Calculations on Ag2PbSe2S [Cmc2_1] with HSE06 hybrid DFT (remark: without spin-orbit coupling) yield a calculated bandgap of 0.08 eV. Calculations on the CuMgInTe3 (310) surface [C222_1] (against: Si) with band alignment (HSE06, as a correction to r2SCAN+rVV10) yield a HSE06 conduction-band discontinuity ΔEC at the lowest-energy face with respect to silicon of 0.40 eV, a hole barrier height from Si (HSE06, most stable facet) of -0.04 eV and a lowest barrier to carrier injection from silicon with the HSE06 hybrid functional of -0.04 eV. With r2SCAN meta-GGA, we obtain for Sc5AsS4 [Immm] (remark: 100% if the elements aren't told apart) a surface area fraction of the dominant form on the equilibrium crystal shape of 67 %. Calculations on titanium-site vanadium in Bi2Ti4O11 (bismuth tetratitanate) [C2/m] with the study of a defect (r2SCAN, against HSE06's band edges) yield an E_f(defect) at EF = (EV + EC)/2 for the most favorable chemical potentials of -0.14 eV. With r2SCAN meta-GGA, we obtain for the BaAu2Ga2 (013) surface [Pnma] an E_surf of 0.74 J m⁻². With the study of a defect in DD-RSH-CAM (with r2SCAN+rVV10's lattice and size correction), we obtain for Sn on Ag's site in Ag2HgGeTe2Se2 [C2] a deepest defect level from the nearest band edge (DD-RSH-CAM) of 0.19 eV. With r2SCAN meta-GGA, we obtain for the Sc2Ge (210) surface [Pnma] (remark: on (210), next to Sc) a r²SCAN barrier height ΔE‡ for dissociating adsorbed NH3 of 0.48 eV, an E_ads(dissociated NH3, adjacent fragments, r2SCAN) of -3.05 eV and an ETS for NH3 dissociation in r2SCAN of -0.677 eV. With r2SCAN+rVV10, we obtain for PdGeTe4 [P2/m] a sliding barrier ΔE_slide of 9.35 meV Å⁻² and a sliding energy barrier (higher value if there are two interlayer gaps) of 9.35 meV Å⁻². With HSE06 hybrid DFT, we obtain for SrCa5O6 [C2/m] an average volume per atom of 14.4 Å³/atom. With r2SCAN meta-GGA, we obtain for Ti6VGa5 [P2/m] a net magnetization of 0.00 μ_B/atom. With r2SCAN meta-GGA, we obtain for Y2Cd3In3 [Pmmm] a formation energy per atom of -0.46 eV atom⁻¹. Calculations on HgGeS [P2_1/m] with r2SCAN meta-GGA yield a bulk modulus K of 17 GPa.